Computed values

rhombohedral Ag (space group R3̄m, no. 166) / WC+SOC / density of states N(E) averaged over approximately EF ± 0.2 eV: 0.277 states/eV per atom / Fermi velocity averaged over the Fermi surface: 13.17 10⁵ m/s